DFT results

Task: estimate the r²SCAN result for Nb5Ge3 (P63/mcm).
Answer: density of states at the Fermi energy 0.54 per eV per atom

Task: estimate the r²SCAN result for HgCs (P-1).
Answer: density of states at the Fermi energy 0.73 per eV per atom

Q: What does r²SCAN give for AlBaGe (P6<sub>3</sub>/mmc)?
A: The density of states at the Fermi energy is 0.46 per eV per atom.

Task: estimate the r²SCAN result for ZnMg<sub>4</sub>Sr (Pmma).
Answer: density of states at the Fermi energy 0.45 per eV per atom

Q: What does r²SCAN give for YMgCo (Cmcm)?
A: The density of states at the Fermi energy is 0.43 per eV per atom.

Q: What does r²SCAN give for PtCoTi<sub>3</sub> (P2<sub>1</sub>/m)?
A: The density of states at the Fermi energy is 0.66 per eV per atom.

Q: What does r²SCAN give for V5W2Ir (I4/mmm)?
A: The density of states at the Fermi energy is 0.41 per eV per atom.

Q: What does r²SCAN give for Sc<sub>2</sub>IO<sub>6</sub> (P4<sub>2</sub>/mnm)?
A: The density of states at the Fermi energy is 0.33 per eV per atom.

Task: estimate the r2SCAN+U result for MnCuO<sub>3</sub>F (C2/m).
Answer: density of states at the Fermi energy 0.098 per eV per atom

Q: What does r²SCAN give for ZrNiCu4 (F-43m)?
A: The density of states at the Fermi energy is 0.31 per eV per atom.

Task: estimate the r²SCAN result for Ga<sub>3</sub>Ru<sub>2</sub>Mg<sub>3</sub> (P-62m).
Answer: density of states at the Fermi energy 0.50 per eV per atom

Task: estimate the r²SCAN result for ZnCoSc<sub>2</sub> (Cmcm).
Answer: density of states at the Fermi energy 0.49 per eV per atom

Q: What does r²SCAN give for Rh<sub>3</sub>Mg<sub>5</sub> (Cmmm)?
A: The density of states at the Fermi energy is 0.22 per eV per atom.

Task: estimate the r²SCAN result for AuPtLa<sub>2</sub> (P2<sub>1</sub>/m).
Answer: density of states at the Fermi energy 0.76 per eV per atom

Task: estimate the r²SCAN result for GaSr<sub>6</sub>Si<sub>2</sub> (Immm).
Answer: density of states at the Fermi energy 0.65 per eV per atom

Task: estimate the r2SCAN+rVV10 result for cobalt monosulfide (P4/nmm).
Answer: density of states at the Fermi energy 0.53 per eV per atom